PBE run on Os₅Ta₃ (Cmmm) finished: density = 19.65 g/cm³, energy above competing phases = -8 meV/atom, cohesive energy = 8.52 eV/atom, states at Fermi level = 0.53 per eV per atom